Compound; Symmetry; System; Method; T_N^MF (HSE06, energy mapping) [K]; HSE06 Weiss constant from a fit to ordered spin states [K]; HSE06 spin-wave bandwidth from exchange constants fitted to magnetic orderings [meV]; Spin-wave velocity (HSE06, total-energy mapping) [km/s]; measured
Mg₂MnWO₆ (magnesium manganese tungsten oxide); R3, No. 146; transition: Néel; HSE06 fit to orders; 14; -29; 2; 1.6; -
K₃Mn₂F₇ (potassium manganese fluoride); I4/mmm, No. 139; transition: Néel; HSE06 fit to orders; 114; -120; 12; 4.8; -
Cu₃SiO₄; Cmme, No. 67; transition: Néel; HSE06 fit to orders; 41; -41; 21; 14.5; -
cobalt aluminate; Fd3̄m, No. 227; transition: Néel; HSE06 fit to orders; 24; -52; 3; 0.3; Curie-Weiss temperature = -104 K (spinel, 8% Co on B site, magnetic susceptibility)
vanadium monoxide; Pmmn, No. 59; transition: Néel; HSE06 fit to orders; 1266; -2454; 240; 65.9; -
vanadium oxydifluoride; Cc, No. 9; transition: Néel; HSE06 fit to orders; 23; -18; 13; 4.2; -
V3MoO6; R3; transition: Néel; HSE06 fit to orders; 474; -454; 147; 16.2; -
calcite-type iron borate; -; transition: Néel; HSE06 fit to orders; 371; -405; 39; 14.3; -